Au2AgZn in R-3m
functional: vdW-DF3-opt2
D(E) averaged from about 0.2 eV below to about 0.2 eV above E_F: 0.255 states/eV per atom
average electron speed at the Fermi level: 11.69 10⁵ m/s